## CoScSn [Pnma, No. 62]
DFT (r2SCAN) results
J_s: 0.00 T
magnitude of the spin polarization at the Fermi level: 0.0 %
energy by which FM order is favored over the best competing order: -63.9 meV per magnetic atom